1. Cu₄PtCo₂ (R3m): MACE-MPA-0 (machine-learned potential) frequency of the lowest Γ-point optical mode (negative values denote imaginary frequencies) 41.23 cm⁻¹
2. CuSrOSe (Cmcm): MACE-MPA-0 (machine-learned potential) frequency of the lowest Γ-point optical mode (negative values denote imaginary frequencies) 44.86 cm⁻¹
3. In₃BP₂As₂ (Pmm2): PET-OMAD-S (machine-learned potential) frequency of the lowest Γ-point optical mode (negative values denote imaginary frequencies) 47.69 cm⁻¹
4. Zn₂AuPd₄Ti (R3̄m): PET-MAD-S 1.6 (machine-learned potential) frequency of the lowest Γ-point optical mode (negative values denote imaginary frequencies) 60.48 cm⁻¹
5. fluorite-type PbF₂: RPBE frequency of the lowest Γ-point optical mode (negative values denote imaginary frequencies) 77.03 cm⁻¹, average electronic part of the relative permittivity 3.158, orientationally averaged refractive index in the long-wavelength limit 1.777, birefringence Δn (ne − no) 0.000 [lab value: electronic permittivity = 2.9 (fluorite, approximate value), refractive index = 1.818 (cubic, single crystal, at 400 nm)]
6. rutile TiO₂: optB86b-vdW frequency of the lowest Γ-point optical mode (negative values denote imaginary frequencies) 71.82 cm⁻¹
7. Al₂SbAs (R3m), (0001)-plane biaxial strain: -1.6%: PET-OMat-S (machine-learned potential) frequency of the lowest Γ-point optical mode (negative values denote imaginary frequencies) 56.96 cm⁻¹
8. SnPdAg (I4/mmm): PET-OMat-S (machine-learned potential) frequency of the lowest Γ-point optical mode (negative values denote imaginary frequencies) 56.09 cm⁻¹
9. Al₂Hf₅C₃ (R3̄m): SevenNet-l3i5 (machine-learned potential) frequency of the lowest Γ-point optical mode (negative values denote imaginary frequencies) 37.68 cm⁻¹
10. SnWO5 (Pm): r2SCAN frequency of the lowest Γ-point optical mode (negative values denote imaginary frequencies) -151.7 cm⁻¹
11. Zr₂CaBaO₆ (Pmm2): MACE-MPA-0 (machine-learned potential) frequency of the lowest Γ-point optical mode (negative values denote imaginary frequencies) 83.94 cm⁻¹
12. SiGe (P6₃mc): PBEsol frequency of the lowest Γ-point optical mode (negative values denote imaginary frequencies) 50.89 cm⁻¹
13. BiSb₃S₂Te₄ (R3m): PET-OMat-S+D3(BJ) (machine-learned potential) frequency of the lowest Γ-point optical mode (negative values denote imaginary frequencies) 14.43 cm⁻¹
14. SnGeSiO6 (P2): rigid-ion Morse (force field) frequency of the lowest Γ-point optical mode (negative values denote imaginary frequencies) -38.44 cm⁻¹
15. Ga₄TeSeS₂ (P3m1): SevenNet-l3i5+D3(BJ) (machine-learned potential) frequency of the lowest Γ-point optical mode (negative values denote imaginary frequencies) 14.60 cm⁻¹
16. AlGa₂ScN₄ (P4̄2m), 12 GPa: PBEsol frequency of the lowest Γ-point optical mode (negative values denote imaginary frequencies) 180.5 cm⁻¹, average electronic part of the relative permittivity 5.869
17. NiS (P42/mmc): PET-OMAD-S (machine-learned potential) frequency of the lowest Γ-point optical mode (negative values denote imaginary frequencies) 163.3 cm⁻¹
18. PbSe, two-dimensional structure: PET-OMat-S (machine-learned potential) frequency of the lowest Γ-point optical mode (negative values denote imaginary frequencies) 30.00 cm⁻¹
19. ZnHgS₂ (R3m), +3% (0001) biaxial strain, out-of-plane dimension fixed: PBE frequency of the lowest Γ-point optical mode (negative values denote imaginary frequencies) 39.21 cm⁻¹
20. In₂SeS (P3̄m1), (0001)-plane biaxial strain: -4.5%: PET-OMAD-S+D3(BJ) (machine-learned potential) frequency of the lowest Γ-point optical mode (negative values denote imaginary frequencies) 14.49 cm⁻¹
21. SrSiCO (P3m1): SevenNet-l3i5 (machine-learned potential) frequency of the lowest Γ-point optical mode (negative values denote imaginary frequencies) -236.5 cm⁻¹
22. 1T-HfSe2 (P-3m1), -4.5% biaxial strain in the (0001) plane, other dimensions held: rev-vdW-DF2 frequency of the lowest Γ-point optical mode (negative values denote imaginary frequencies) 109.8 cm⁻¹
23. Si₃GeSn₂ (P3m1): PET-OMat-S (machine-learned potential) frequency of the lowest Γ-point optical mode (negative values denote imaginary frequencies) 39.50 cm⁻¹
24. MoW₂NbSe₈ (P6̄m2): GFN1-xTB (tight binding) (remark: doubtful: it relaxed to a cell whose proportions differ from the given one's by over 8%) frequency of the lowest Γ-point optical mode (negative values denote imaginary frequencies) 11.76 cm⁻¹